[r2SCAN+rVV10] free-standing ZrO2 slab (parent phase: monoclinic P21/c, orientation: (111), cation layers: 5), O → 2 F substitution, 4 per 49 Å² on each side (remark: not checked against measurements): mean bond length of F bound to 1 cation (at the surface) = 1.89 Å, mean Bader charge of F bound to 1 cation (at the surface) = -0.65 e, mean bond length of F bound to 2 cations (at the surface) = 2.16 Å, mean Bader charge of F bound to 2 cations (at the surface) = -0.75 e, mean bond length of F bound to 3 cations (at the surface) = 2.25 Å, mean Bader charge of F bound to 3 cations (at the surface) = -0.78 e
[r2SCAN+rVV10] a free-standing (001) film of 6 cation layers cut from monoclinic (P21/c) HfO2, with 2 HF taken up on each face per 26 Å² cell (remark: not checked against measurements; sensitive to the arrangement of H): mean bond length of F bound to 1 cation (at the face with the lower vacuum level) = 1.98 Å, mean Bader charge of F bound to 1 cation (at the face with the lower vacuum level) = -0.74 e, mean bond length of F bound to 2 cations (at the face with the lower vacuum level) = 2.08 Å, mean Bader charge of F bound to 2 cations (at the face with the lower vacuum level) = -0.77 e, mean bond length of O bound to 3 cations (at the face with the lower vacuum level) = 2.09 Å, mean Bader charge of O bound to 3 cations (at the face with the lower vacuum level) = -1.30 e